DFT results

We ran r2SCAN meta-GGA on BaIrP in #198 (cell and coordinates from the r²SCAN meta-GGA) and found that its average Fermi velocity is 4.38 ×10⁵ m/s.